Formula & Case & Theory & Remark & Shortest Si–Si bond length [angstrom] & d_max(Si–Si) [angstrom] & Bond length between surface Si and adsorbate N [angstrom] \\
\hline
bare Si(100), with buckled dimers (p(2×2)) & surface Si atom (bonded to 3 Si, and to N of the adsorbate; 0.4 Å below the adsorbate-free surface's top heavy atom; one of 2 alike) beside intact adsorbed Zr(NEtMe)4, coverage 0.42 per nm² & r2SCAN+rVV10 & partly dissociated, with a bond stretched by over 18% & 2.35 & 2.38 & 1.85 \\